Calculated properties

At the r²SCAN level, a neutral P vacancy in W2Fe3P in P63/mmc (36-atom cell, from the pure elements) shows a defect formation energy of 2.79 eV.
At the PBEsol level, a neutral Ti_i center in HfTiN in P3m1, no. 156 (simulation box of 27 atoms) shows a D(E) averaged from about 0.4 eV below to about 0.4 eV above EF of 0.573 states/eV per atom.
According to r²SCAN, SrGeN2 in P2_1/c, no. 14 has a formation enthalpy of -0.71 eV per atom.
According to PBEsol, a 2D form of H2Cd2O3 has a conduction band minimum below the vacuum level of 2.72 eV.
At the r²SCAN level, a neutral Ga vacancy (site 3 of 3) in In4Ga3AlSe8 in P-42m (32-atom cell) shows a D(E) averaged from about 0.4 eV below to about 0.4 eV above EF of 0.383 states/eV per atom.
According to r²SCAN+D4, a neutral Te_Mg center in MgGa2Te4 in R-3m, no. 166 (simulation box of 28 atoms) has a computed max. energy gap near EF of 0.661 eV and a computed electronic gap between occupied and empty levels of 0.000 eV.
According to r²SCAN, a Pb_Zn center in tetragonal spinel ZnV2O4 (1-in-4 replacement) (remark: not the ground state) has a DOS spin polarization near EF of 99.99 %, a total magnetic moment per cell of 16 μ_B and a largest local magnetic moment (spin contribution) of 1.701 μ_B.
According to OFR2, a neutral Xe_i center in Ag2Al3 in R-3m, no. 166 (simulation box of 35 atoms) has a D(E) averaged from about 0.4 eV below to about 0.4 eV above EF of 0.282 states/eV per atom.